Calculated properties

the aqueous cleavage of the Sn-O bond of SnF3-OSi(OH)3 (a cluster model of a silicate of Sn) by water, 3 further explicit waters, in pure water, hydrolysis; ωB97M-V/C-PCM//B3LYP-D4 (remark: this method missed its lab check; the change with temperature is unreliable; the metal has fewer neighbors than in many solids, so may react far more easily than its film; the metal may hold too few waters; ωB97M-V's barriers on metals are below measured ones; forms with a further bridge, which can be much lower, were left out); log₁₀(k_TST/s⁻¹) per bond (pure H₂O, 80 °C): 3.7; log₁₀(k_TST/s⁻¹) per bond (pure H₂O, 160 °C): 5.5
wurtzite Al0.75Y0.25N(0001) capacitor with Zr-terminated ZrB2(0001) electrodes under short-circuit boundary conditions, N = 8 cation planes, zigzag-chain ordering of the minority cation, ZrB2 (AlB2 type) strained to the film, sharp interfaces, monodomain, planes counted along P; r2SCAN+rVV10 (remark: not checked against measurements; the electrode is strained by up to 5.6%); polar cation–anion off-centring along the film normal in cation layer 7: 0.63 Å; polar cation–anion off-centring along the film normal in cation layer 8: 0.61 Å
4H-SiC (P63mc), As on Si's site next to B on C's site, on the quasi-cubic site of C and the quasi-cubic site of Si, net spin 1 μB at charge +1 and 0 μB at charge 0; HSE06 (remark: such values missed their lab check); reorganization energy in charge state +1, from the optimized geometry of charge state 0: 0.27 eV; Huang–Rhys factor on the q = +1 potential energy surface, starting from the q = 0 structure: 4.0; effective phonon energy at charge +1, +1/0 configuration coordinate: 55 meV; reorganization energy in charge state 0, from the optimized geometry of charge state +1: 0.37 eV; Huang–Rhys factor on the q = 0 potential energy surface, starting from the q = +1 structure: 5.0; effective phonon energy at charge 0, +1/0 configuration coordinate: 66 meV
clean Co(0001) single-crystal surface, ordered monolayer of the phosphonic acid C12H24F3O3P (R-PO(OH)2 → RPO3H* + ½ H2, R = 12,12,12-trifluorododecyl); r2SCAN+rVV10 on rev-vdW-DF2 geometries (remark: not checked against measurements; a small difference, which magnifies errors); reaction energy ΔE_r per molecule inserted into the monolayer (from 3.17 to 3.81 molecules/nm², negative if downhill): -3.1 eV; reaction energy ΔE_r per molecule inserted into the monolayer (from 3.81 to 4.76 molecules/nm², negative if downhill): -2.6 eV
m-hafnium dioxide, indium–titanium defect pair (In_Hf–Ti_Hf), charge 0, spin 1/2, about C1 symmetry, nucleus: O with 1 Ti at 1.89 Å and 2 Hf at 2.15 to 2.19 Å, 2.59 Å from the atom with the most spin; r2SCAN on HSE06 geometries (remark: a lower, rearranged state exists); ¹⁷O quadrupole coupling constant: -1.96 MHz; net unpaired spin inside the atomic Voronoi polyhedron: 0.097 electrons
aqueous conversion of [Pb(C2H3O2)(OH)(H2O)] (roughly seesaw, singlet, ligand bound by 2 carboxyl O) to [Pb(C2H3O2)(OH)] (trigonal pyramidal, singlet, ligand bound by 2 carboxyl O), balanced by liquid water; ligand, in any protonation state: acetate; PBE0-D3(BJ)/SMD//B3LYP-D4 with no outer waters (remark: not checked against measurements); standard Gibbs energy change at 25 °C: -2.3 kJ/mol
In-Zn-O in the amorphous phase (In:Zn at. ratio 5:1), O atom (bonded to 4 In; 2.55 Å from the defect) at interstitial H (charge -1; as H on metal; nearest metals In at 1.8 Å, In at 2.1 Å, In at 2.8 Å, In at 3.1 Å and In at 3.2 Å); HSE06 on r2SCAN geometries (remark: such values missed their lab check; a learned potential made the glass; usually not the lowest form at this charge); ¹⁷O quadrupole coupling constant (C_Q): -2.32 MHz
the gas-phase protolysis Ru(Me-amd)2(CO)2 + (CH3)2NNH2 → Ru(CH3N(CH3)NH)(Me-amd)(CO)2 + HMe-amd, HMe-amd: N,N'-dimethylacetamidine, Me-amd: N,N'-dimethylacetamidinate; ωB97M-V//ωB97X-D3(BJ); κ_Eck at 100 °C for the highest-lying TS: 1; κ_Eck at 200 °C for the highest-lying TS: 1; κ_Eck at 300 °C for the highest-lying TS: 1; κ_Eck at 400 °C for the highest-lying TS: 1
monoclinic zirconium oxide, germanium–tantalum defect pair (Ge_Zr–Ta_Zr), charge +1, atom: Ta with 7 O at 1.94 to 2.28 Å, part of the defect; r2SCAN ΔSCF (remark: such values missed their lab check, which had only other elements; the frozen core may make Ta's shifts 10 to 20% too large); Ta 4f XPS chemical shift vs. Ta on the Zr site (q = +1): -0.22 eV; Ta 4f BE shift due to initial-state effects, relative to the Ta-on-Zr defect at q = +1: -0.22 eV; final-state relaxation contribution to the Ta 4f BE shift (reference: Ta on the Zr sublattice at charge +1): 0.00 eV
zinc-blende GaAs (F-43m), Bi on Ga's site, charge 0, atom: As with 3 Ga at 2.42 to 2.43 Å and 1 Bi at 2.79 Å, 2.8 Å from the defect; r2SCAN ΔSCF (remark: such values missed their lab check; one k-point can split like atoms by about 0.3 eV); As 3d BE shift vs. pristine crystal: -0.38 eV; As 3d BE shift due to initial-state effects, relative to the perfect lattice: -0.17 eV; core-hole screening component of the arsenic 3d XPS chemical shift vs. the defect-free crystal: -0.21 eV
substitutional chlorine impurity (Cl_O) in an amorphous oxide of In and Ga in the atomic ratio 2:1, O site, first shell in the undefected cell: 2 Ga at 1.87, 1.89 Å + 2 In at 2.41, 2.47 Å; DD-PBE0 (remark: a learned potential made the glass; not checked against measurements; one site in one model; one of its charges may have a lower form; includes a lasting rearrangement of the glass); (+1/-1) transition level below the conduction band: -0.55 eV
MoCl4 adsorbed on the H-precovered (7.3 nm⁻²), Si-terminated (112) surface of tetragonal MoSi2, lateral cell area: 1.24 nm²; r2SCAN+rVV10//rev-vdW-DF2 (remark: the same calculation in rev-vdW-DF2 missed its lab check on clean surfaces); chemisorption or physisorption energy (negative if bound): -2.11 eV
AlAs (aluminium arsenide), carbon–silicon defect pair (C_As–Si_Al), charge 0, C3v symmetry, local vibrational mode: the highest of 5 found about its light atoms, mainly a stretch of Si-C; HSE06 at r2SCAN's lattice (remark: further local modes may be missing); vibrational wavenumber in the harmonic approximation using a cell with 64 sites and a single k point: 648 cm^-1
gaseous WCl5(OEt), name: pentachloro(ethoxo)tungsten; binary-encounter-Bethe (BEB) theory on G0W0 levels//ωB97X-D3(BJ) (remark: not checked against measurements); peak value of the total electron ionisation cross-section Q_ion: 29.6 Å²; peak position of the electron-impact ionization cross section: 71 eV
BCl3 adsorbed on β-Si3N4(10-10) with 4.5 NH2 and 4.5 NH per nm², coverage 0.76 per nm², intact; r2SCAN+rVV10 (remark: not checked against measurements); E_slab+ads − E_slab − E_ads,free: -1.75 eV
amorphous mixed oxide of indium, gallium and zinc in the atomic proportions 3:1:1, In atom (bonded to 6 O; 3.89 Å from the defect) at an O vacancy with one H 2.8 Å away (charge -1; as H on metal; the missing O was bonded to 3 In and 1 Ga; the metals nearest to the vacant site are Ga at 1.4 Å, In at 2.0 Å, In at 2.5 Å, In at 3.6 Å and Ga at 3.9 Å); r²SCAN (remark: such values missed their lab check, which had only other elements; a learned potential made the glass; metals trap two of the electrons, and in HSE06 such forms are almost never as stable as charge +1); ¹¹⁵In quadrupole coupling C_Q (eQV_zz/h): 163 MHz; quadrupole asymmetry parameter η: 0.78
substitutional S on the site of a threefold N with three Ga neighbours, near an interface of SiO2 on polar Al0.25Ga0.75N, 1.1 Å deep in Al0.25Ga0.75N, interface 2, N-face (000-1) Al0.25Ga0.75N/SiO2; HSE06 (remark: one site in one model; the defect moves or rebonds away from this site); total spin magnetic moment (q = +2): 0.00 Bohr magnetons; shortest bond distance from the S atom, to a neighbouring O, charge state +2: 1.596 Å; intrinsic atomic orbital charge, S atom, q = +2: 0.51 e
HfZrO4 (hafnium zirconate) (Cmmm), silver dopant on a hafnium site; r2SCAN with HSE06 band edges; zero-phonon line (ZPL) for electron capture at q = -2: 2.66 eV; structural relaxation energy after a defect of charge -2 captures an electron: 1.03 eV; average phonon energy for electron capture in charge state -2: 68 meV; HR factor S, lower limit (e⁻ capture, charge state -2): 15.1; classical electron capture barrier for charge state -2: 0.65 eV; photoluminescence linewidth at 300 K for recombination of a conduction-band electron with the defect in charge state -2: 0.67 eV
enol form of acetylacetone adsorbed on the clean TiC(100) surface, non-dissociative adsorption, θ = 0.82 nm⁻²; r2SCAN+rVV10 (remark: a bond of the surface opens); slab deformation energy: 2.33 eV; adsorbate preparation energy: 4.83 eV; interaction energy (E_int) of the distorted fragments, adsorbate and surface: -8.33 eV; non-local van der Waals contribution to the adsorption energy: -0.55 eV
amorphous In-Ga oxide (In:Ga = 1:2), O atom (neighbours Ga at 1.80 Å (which has 4 O), Ga at 1.86 Å (4 O), In at 2.22 Å (5 O)), defect-free, quenched sample 8; r²SCAN (remark: not checked against measurements; a learned potential made the glass); initial-state O 1s core-level binding energy shift relative to the O average in the defect-free film: -0.22 eV
a-Ga2O3, Ga atom (bonded to 5 O at 1.89 to 2.00 Å), defect-free, melt-quenched sample 8; r²SCAN (remark: such values missed their lab check; a learned potential made the glass); ⁷¹Ga quadrupolar coupling constant C_Q: -16.3 MHz; quadrupole asymmetry parameter η: 0.44
SrF2(111), reaction Sr(OCH3)* + F* + Si(CH3)3(OCH3)(g) → Sr(OCH3)2* + SiF(CH3)3(g) at a top Sr atom (originally bonded to 7 F), 1.29 nm² cell; HSE06-D3(BJ)//r2SCAN+rVV10 (remark: not checked against measurements); energy change on ligand uptake: 0.29 eV
gaseous SiMe2(NHtBu), name: (tert-butylamido)dimethylsilicon; binary-encounter-Bethe (BEB) theory on G0W0 levels//ωB97X-D3(BJ) (remark: not checked against measurements); total EI cross section (50 eV): 23.6 Å²; total EI cross section (70 eV): 24.7 Å²; total EI cross section (100 eV): 23.7 Å²; total EI cross section (200 eV): 18.4 Å²; total EI cross section (500 eV): 10.6 Å²; total EI cross section (1000 eV): 6.38 Å²
gas-phase protolysis MnCp2 + HBr → MnCpBr + CpH; ωB97M-V//ωB97X-D3(BJ) (remark: this method missed its lab check on activation energies; a ground state's spin is unsure); activation enthalpy at 298 K (from separated reactants, sextet path): 10.3 kJ/mol
aqueous conversion of [Ce(CH3O3S)(H2O)8]²⁺ (tricapped trigonal prismatic, doublet, ligand bound by 1 sulfuryl O) to [Ce(CH3O3S)(H2O)7]²⁺ (square antiprismatic, doublet, ligand bound by 1 sulfuryl O), balanced by liquid water; ligand, in any protonation state: methanesulfonate; LC-ωPBE-D3(BJ)/SMD//B3LYP-D4 with no outer waters (remark: not checked against measurements); standard Gibbs energy change at 25 °C: -9.1 kJ/mol
RuAl (Pm-3m), Ti on Al's site, CsCl type structure, 108-site supercell; r²SCAN; Ti Bader charge: 1.47 e; minimum Ti-Ru distance: 2.61 Å; offset Δr(Ti) from the lattice site: 0.00 Å; CN(Ti): 8; relaxation volume ΔV_rel: 2.4 Å^3; hydrostatic component of the elastic dipole, Tr(P)/3: 3.4 eV
clean In0.5Ga0.5As(110), etch step CH3F(g) → CH3 (on 1 As) + F (on 1 Ga) (CH3F breaking its C-F bond), 1.46 nm² slab model; HSE06-D3(BJ)//r2SCAN+rVV10 (remark: its k-points omit Γ, so the gap may be too wide; the alloy is an ordered stand-in); calculated band gap of the thin slab before the reaction step, including surface states: 1.97 eV; slab valence band maximum (VBM) including surface states, relative to vacuum, before reaction: -5.54 eV; vacuum-aligned LUMO level of the starting slab: -3.56 eV; calculated thin-slab band gap including surface states at the transition state: 1.99 eV; calculated E_gap (thin slab, incl. surface states, products adsorbed): 2.00 eV
isolated Nb adatom on H-passivated Si(111) with one H per top-layer Si atom, reacted surface configurations included; r2SCAN+rVV10 (remark: this method missed its lab check; it reacts with the surface, and a lower structure may well be missing); atomic binding energy to the surface, referenced to the atom in vacuum (positive if bound): 3.77 eV
AlSb (F-43m) with Be on 1.56% of the Al sites (2.7×10²⁰ cm⁻³), periodic array of neutral dopants, at the undoped r2SCAN+rVV10 lattice, no spin-orbit coupling; r²SCAN (remark: the same calculation in HSE06 missed its lab check); optical m* (undoped host, RBA, same hole density p): 0.400 mₑ; rigid-band unscreened plasma energy of the pristine host at equal hole density: 0.960 eV
bixbyite indium sesquioxide, interstitial nickel atom, charge state +4; r2SCAN + T-matrix (remark: not checked against measurements; the defect's scattering is probably a little low; a charged defect's resonance can depend on the cell's size); f_res,min from the phonon scattering phase shifts, sharp or broad resonance: 2.1 THz
interstitial F in amorphous In-Zn-O with an In/Zn atomic ratio of 1/5, site mean; DD-PBE0 + transition-state theory with r2SCAN prefactors (remark: a learned potential made the glass; not checked against measurements; a lower hop is often missed; one hop doesn't show how mobile it is); log10(rate/s⁻¹) of the lowest-barrier F hop to a new site, q = -1, T = 100 °C: 0.3; log10(rate/s⁻¹) of the lowest-barrier F hop to a new site, q = -1, T = 250 °C: 4.0; log10(rate/s⁻¹) of the lowest-barrier F hop to a new site, q = -1, T = 400 °C: 6.1
Ge (germanium) (Fd-3m), Ag interstitial at the 90° Shockley partial dislocation, Burgers vector 1/6⟨112⟩, line along ⟨110⟩, glide plane (111), core structure: glide set, with the double-period reconstruction, one defect per 16.1 Å of line; r²SCAN; nearest-neighbor distance of Ag at the dislocation core, charge state +1: 2.59 Å; q_Löwdin(Ag) at the dislocation core, defect charge q = +1: 0.74 e; distance of the lowest-energy site from the dislocation core centre, charge state +1: 1.6 Å; excess Voronoi volume, in the undecorated dislocation core, of the lowest-energy site for defect charge +1: 2.1 %